First-principles data

We ran DFT (r2SCAN) on Zr5Zn (space group P-62m) and found that its lattice constant a is 5.450 Å, its lattice constant c is 5.095 Å, its density is 6.608 g/cm³, its mean distance to the nearest neighbour is 3.054 Å, its shortest distance from Zr to its first shell of neighbours is 2.986 Å and its longest distance from Zr to its first shell of neighbours is 3.230 Å.
When Ca2MgS3 (space group P-3m1) is calculated with DFT (r2SCAN), the lattice constant a is 3.913 Å, the lattice constant c is 9.589 Å, the density is 2.621 g/cm³ and the mean distance to the nearest neighbour is 2.744 Å.
We ran DFT (r2SCAN) on ordered In0.6Ga0.2Al0.2N (space group R3m) and found that its lattice constant a is 3.369 Å, its lattice constant c is 41.77 Å, its density is 6.204 g/cm³ and its mean distance to the nearest neighbour is 2.024 Å.
When TaS2H (space group R3m) is calculated with HSE06+D3, the lattice constant a is 3.305 Å, the lattice constant c is 19.17 Å, the density is 6.759 g/cm³ and the mean distance to the nearest neighbour is 2.204 Å.